Simulation summary

## tetragonal RbNaPb2Cl6 (space group P4/mmm, No. 123), at 3 GPa
LDA results
conduction-band effective mass: 0.47 m_e

## tetragonal LiZn2InTe4 (space group I-42m, No. 121), at 0.5 GPa
r²SCAN results
conduction-band effective mass: 0.16 m_e

## orthorhombic BaCdOTe (space group Cmcm, No. 63)
rev-vdW-DF2 results
conduction-band effective mass: 0.15 m_e

## rhombohedral Li7NbO6 (space group R3, No. 146), +2% biaxial strain in the (0001) plane
vdW-DF-cx results
remark: doubtful
conduction-band effective mass: 2.65 m_e

## monoclinic Sc5InN6 (space group C2/m, No. 12)
PBEsol results
conduction-band effective mass: 0.25 m_e

## Mg3ZnTe4 (space group P-43m), -1% biaxial strain in the (111) plane
PBE results
conduction-band effective mass: 0.16 m_e

## TiO2(B), +2.4% uniaxial strain along [001]
AM05 results
conduction-band effective mass: 1.77 m_e
measured: unstrained TiO2 (anatase, I41/amd): electron mass 1 m_e (approximate)

## orthorhombic GeSi2O6 (space group C222, No. 21), +2.4% biaxial strain in the (100) plane
PBEsol results
conduction-band effective mass: 0.53 m_e

## MoSe2, sheet, +2.25% biaxial strain in its plane
GFN1-xTB (tight binding) results
conduction-band effective mass: 0.57 m_e

## monoclinic ordered Zr0.5Ti0.5O2 (space group Pc, No. 7)
PBEsol results
remark: doubtful
conduction-band effective mass: 1.72 m_e

## hexagonal WMoS2Se2 (space group P-6m2, No. 187)
PBE results
conduction-band effective mass: 0.50 m_e

## tetragonal AlSiGeNbO8 (space group I-4m2, No. 119)
PBEsol results
conduction-band effective mass: 1.59 m_e

## trigonal ScGa3O6 (space group P-3m1, No. 164)
PBE results
conduction-band effective mass: 0.28 m_e

## cubic Rb2KAsF6 (space group Fm-3m, No. 225), on the lattice of Rb2KInF6
PBEsol results
remark: doubtful
conduction-band effective mass: 1.28 m_e

## tetragonal ordered Ga0.25Al0.75N (space group P-4m2, No. 115), -2.4% biaxial strain in the (110) plane
PBEsol results
conduction-band effective mass: 0.37 m_e

## Ge2ZrSiO6 (space group P4/mmm)
PBE results
conduction-band effective mass: 0.23 m_e

## orthorhombic GeSSe (space group I2_12_12_1, No. 24)
LDA results
remark: doubtful: it relaxed to a cell whose proportions differ from the given one's by over 8%
conduction-band effective mass: 0.41 m_e

## rhombohedral InAlO3 (space group R3c, No. 161), -0.5% biaxial strain in the (11-20) plane
BLYP+D3 results
conduction-band effective mass: 0.31 m_e

## trigonal In2AlAs3 (space group P3m1, No. 156), -3% uniaxial strain along [1-100], other dimensions held
PBEsol results
remark: doubtful: the gap is so narrow that the bands may be inverted
conduction-band effective mass: 0.03 m_e

## monoclinic BaMgF2Br2 (space group Cm, No. 8), on the lattice of BaMgF2Cl2
RPBE results
conduction-band effective mass: 0.94 m_e

## monoclinic ordered Ga0.75Al0.25N (space group Cm, No. 8), +2% biaxial strain in the (100) plane
LDA results
conduction-band effective mass: 0.21 m_e

## orthorhombic SnHf2SiO8 (space group Immm, No. 71)
PBEsol results
conduction-band effective mass: 0.39 m_e

## monoclinic GeTi3O8 (space group P2/m, No. 10)
r²SCAN results
conduction-band effective mass: 0.81 m_e

## GaAlSb2 (space group Cm)
RPBE results
remark: doubtful
conduction-band effective mass: 0.04 m_e